Formula  Symmetry  Case  Functional  Remark  Result
nickel monosilicide  Pnma  suspended 1.51 nm diameter [001]-oriented nanowire, 84 atoms per unit cell, composition Ni42Si42  RPBE on rescaled r2SCAN geometries  partly reconstructed from the ideal cut  density of states at the Fermi level 0.407 states/(eV atom)
niobium phosphide  I41md  unsupported (112) film with a thickness of 1.09 nm, made, 10-atomic-layer slab, asymmetric termination, ordered H adsorption on the Nb-terminated top side at a coverage of 3.4 × 10¹⁴ atoms/cm²  r2SCAN  magnetic here, unlike the bulk, perhaps spuriously; functionals differ widely on its moments  electronic density of states D(EF) per atom of the conducting material 0.434 states/(eV atom)
Pd2Al3  P-3m1  free-standing 1.2 nm diameter [2-1-10] nanowire, 30 atoms per repeat, as Al18Pd12  PBEsol on rescaled r2SCAN geometries  -  density of states at the Fermi level 0.355 states/(eV atom)
titanium mononitride  Fm-3m  suspended 1.58 nm diameter [110]-oriented nanowire, 62 atoms per unit cell, composition Ti31N31  r2SCAN  magnetic here, unlike the bulk, perhaps spuriously  density of states at the Fermi level 0.342 states/(eV atom)
purple gold  Fm-3m  unsupported (111) film with a thickness of 1.04 nm, made, 9 atomic planes, both surfaces ending in Al 0.87 Å above the adjacent Au plane as cut  RPBE on rescaled r2SCAN geometries  -  density of states at the Fermi level 0.514 states/(eV atom)
ruthenium metal  P63/mmc  Ta randomly substituted for Ru, concentration of 6.2 per 100 host sites  LDA on PBEsol geometries  -  density of states at the Fermi level 0.79 states/(eV atom)
tungsten  Im-3m  S randomly substituted for W, concentration of 6.0 per 100 host sites  PBEsol  not fully relaxed  density of states at the Fermi level 0.47 states/(eV atom)
scandium trialuminide  Pm-3m  Rh randomly substituted for Al, concentration 4% on the aluminum sublattice, 2.9 per 100 sites overall  LDA on PBEsol geometries  -  density of states at the Fermi level 0.36 states/(eV atom)
aluminum  Fm-3m  Ag randomly substituted for Al, concentration of 5.8 per 100 host sites  r2SCAN on PBEsol geometries  -  density of states at the Fermi level 0.34 states/(eV atom)
Mo  Im-3m  randomly placed Cl atoms on Mo sites, 3.0 per 100 lattice sites  PBEsol  -  density of states at the Fermi level 0.59 states/(eV atom)
cobalt monosilicide  P213  unsupported (100) film with a thickness of 3.07 nm, made, 56 atomic planes, top and bottom Co/Si-terminated and truncated 1.32 Å above the next Co/Si plane  RPBE on rescaled r2SCAN geometries  functionals differ widely on its moments  density of states at the Fermi level 0.297 states/(eV atom)
a-Ti48Si12N40  -  quenched from the melt  PBEsol  a learned potential made the glass  density of states at the Fermi level 0.45 states/(eV atom)
NiSi2  Fm-3m  randomly placed Cl atoms on Si sites, 5.8 per 100 lattice sites, or 9% of the Si sites  r2SCAN on PBEsol geometries  many defects may have changed form on relaxing  density of states at the Fermi level 0.26 states/(eV atom)
a-Co35Ta65  -  rapid quench from the liquid, moments initialised ferromagnetically  LDA on PBEsol geometries  a learned potential made the glass  density of states at the Fermi level 0.97 states/(eV atom)
CoSi2  Fm-3m  randomly placed Pt atoms on Co sites, 12.1 per 100 lattice sites, or 36% of the Co sites  LDA on PBEsol geometries  -  density of states at the Fermi level 0.26 states/(eV atom)
titanium monosilicide  Pnma  randomly located silicon vacancy defects (V_Si), 12% of Si sites or 6.2 defects per 100 total sites, initial magnetic moments parallel  PBEsol  relaxed without spin  density of states at the Fermi level 0.72 states/(eV atom)